## gaseous MoO2(Me-amd)⁻, singlet, anion of: (N,N'-dimethylacetamidinato)dioxomolybdenum
ωB97X-D3(BJ) results
E_ZPE: 3.744 eV